DFT results

[rev-vdW-DF2 on r²SCAN+rVV10 geometries] amorphous Nb2O5, reaction Nb-O + H2S → Nb-SH + H-O of one molecule with one Nb-O bond, at one 1.83 Å bond picked for a low product, with the attacked Nb bonded to 5 O, and the leaving O to 2 Nb at an angle of 109° to the bond (remark: barely checked against measurements; a learned potential made the glass; probably about 0.2 eV too low, to judge by coupled cluster on molecules; the search is unsure in glasses with a metal; the attacked bond doesn't fully break): reaction barrier measured from the free molecule and the empty glass = 0.34 eV, activation energy E_a from the lowest-energy pre-reaction state at the bond = 0.47 eV
[rev-vdW-DF2 on r²SCAN+rVV10 geometries] amorphous Ta2O5, reaction Ta-O + H2S → Ta-SH + H-O of one molecule with one Ta-O bond, at one 1.9 Å bond picked as typical, with the attacked Ta bonded to 6 O, and the leaving O to 2 Ta at an angle of 141° to the bond (remark: barely checked against measurements; a learned potential made the glass; other bonds change too; probably about 0.2 eV too low, to judge by coupled cluster on molecules; the search is unsure in glasses with a metal; the attacked bond doesn't fully break): reaction barrier measured from the free molecule and the empty glass = 2.32 eV, activation energy E_a from the lowest-energy pre-reaction state at the bond = 0.52 eV
[rev-vdW-DF2//r²SCAN+rVV10] amorphous Si2N2O terminated with 1.7 NH2, 3.4 OH and 3.4 NH groups per nm², etch step (*N)(*O)2Si(NH2) + HF(g) + NH3(g) → (*N)(*O)2SiF + NH3(g) + NH3(g) (HF replacing NH2, with NH3 as the proton's relay), 1.18 nm² slab cell, reaction at the Si with starting bonds of 1.63 and 1.64 Å to O and 1.71 and 1.72 Å to N, of which the 1.71 Å one is cleaved (remark: r2SCAN+rVV10 missed its lab check on barriers; a higher saddle may lie on the way; its edge-sharing tetrahedra may be unusually reactive; one patch of a glass that a learned potential made; one site of one small amorphous model; the saddle covers only a later part of the step; the saddle may be that of another motion; the surface is metastable, as it has a lower form): E(TS) − E(separated reactants) = -1.25 eV, overall E_a (max. rise from any state to a later one, incl. desorption) = 1.27 eV
[PBE0-D3(BJ) on r²SCAN+rVV10 geometries] non-crystalline SiOₓ of composition x = 1.75 (Si40O70 cell), reaction Si-Si + NH3 → Si-NH2 + H-Si of one molecule with one Si-Si bond, lowest value found among bonds of this type (remark: barely checked against measurements; the glass is a bond-switching model; probably about 0.2 eV too low, to judge by coupled cluster on molecules): reaction barrier measured from the free molecule and the empty glass = 1.41 eV
[r²SCAN on r²SCAN+rVV10 geometries] amorphous phase of TiSi2O6, reaction Si-O + NH3 → Si-NH2 + H-O of one molecule with one Si-O bond, for cleavage of one typical Si–O bond of length 1.6 Å, Si center bound to 4 O, departing O bound to 1 Si and 2 Ti, angles at O of 100° and 151° to the bond (remark: barely checked against measurements; a learned potential made the glass; other bonds change too; probably about 0.2 eV too low, to judge by coupled cluster on molecules; the search is unsure in glasses with a metal; the attacked bond doesn't fully break; includes a lasting rearrangement of the glass): reaction barrier measured from the free molecule and the empty glass = 2.05 eV
[PBE0-D3(BJ) on r²SCAN+rVV10 geometries] amorphous GeS2, reaction Ge-S + HCl → Ge-Cl + H-S of one molecule with one Ge-S bond, at one 2.27 Å bond picked as typical, with the attacked Ge bonded to 4 S, and the leaving S to 2 Ge at an angle of 82° to the bond (remark: barely checked against measurements; a learned potential made the glass; probably about 0.2 eV too low, to judge by coupled cluster on molecules; a higher saddle may lie on the way): reaction barrier measured from the free molecule and the empty glass = 0.94 eV, activation energy E_a from the lowest-energy pre-reaction state at the bond = 1.34 eV
[HSE06-D3(BJ)//r²SCAN+rVV10] low-cristobalite SiO2(101) with 4.9 single silanol groups per square nanometre, reaction O-Ru(C5H5)* + O3 → O-Ru(C5H5O3)* (oxidant's insertion; following O-H* + RuCp2 → O-Ru(C5H5)* + CpH; the grafted Ru is bonded to one O and one OH of the surface), 1.63 nm² supercell (remark: not checked against measurements; a barrierless path may exist; a spin crossing wasn't calculated; its electronic state is in doubt; one determinant describes ozone poorly): apparent activation energy (TS relative to the separated reactants) = -0.05 eV, reverse activation barrier E_a(rev) = 1.39 eV
[r²SCAN+rVV10] monoclinic HfO2(-111) with hydroxyl coverages of 2.3 OH/nm² (terminal) and 2.3 OH/nm² (bridging), reaction O-H* + Mn(EtCp)2 → O-Mn(EtCp)* + EtCpH (first ligand exchange), 1.31 nm² supercell (remark: this method missed its lab check on barriers; a lower path may exist; crowded by its periodic images; the gas's spin state is unsure): apparent activation energy (TS relative to the separated reactants) = -1.12 eV
[PBE0-D3(BJ) on r²SCAN+rVV10 geometries] Si32P4O74 model of phosphosilicate glass with one phosphorus atom per eight silicon atoms, reaction P=O + HCl → P(Cl)-OH of one molecule with one P=O bond, for one 1.45 Å P=O bond giving a low transition state and a low product, where the attacked P has 4 O nearest neighbours and the double-bonded O has 1 P (remark: barely checked against measurements; the glass is a bond-switching model; probably about 0.2 eV too low, to judge by coupled cluster on molecules; a higher saddle may lie on the way): reaction barrier measured from the free molecule and the empty glass = 0.98 eV, activation energy E_a from the lowest-energy pre-reaction state at the bond = 0.06 eV
[r²SCAN on r²SCAN+rVV10 geometries] amorphous phase of Al3O3N, reaction Al-O + H2 → Al-H + H-O of one molecule with one Al-O bond, cleavage of one 1.74 Å bond selected for a low-lying TS, attacked Al coordinated to 3 O and 1 N, departing O to 3 Al at 117° and 126° relative to the cleaved bond (remark: barely checked against measurements; a learned potential made the glass; probably about 0.2 eV too low, to judge by coupled cluster on molecules; the search is unsure in glasses with a metal; the attacked bond doesn't fully break): reaction barrier measured from the free molecule and the empty glass = 1.42 eV, activation energy E_a from the lowest-energy pre-reaction state at the bond = 0.72 eV
[PBE0-D3(BJ) on r²SCAN+rVV10 geometries] amorphous phase of Ta3N5, reaction Ta-N + H2 → Ta-H + H-N of one molecule with one Ta-N bond, avg. over 3 typical bond sites (remark: barely checked against measurements; a learned potential made the glass; probably about 0.2 eV too low, to judge by coupled cluster on molecules; the search is unsure in glasses with a metal; many such bonds gave no path; at some sites the attacked bond doesn't fully break): reaction barrier measured from the free molecule and the empty glass = 1.74 eV
[r²SCAN+rVV10] amorphous As2Se3, reaction As-As + HCl → As-Cl + H-As of one molecule with one As-As bond, lowest found in a search over such bonds (remark: barely checked against measurements; a learned potential made the glass; probably about 0.2 eV too low, to judge by coupled cluster on molecules; a higher saddle may lie on the way): reaction barrier measured from the free molecule and the empty glass = 0.54 eV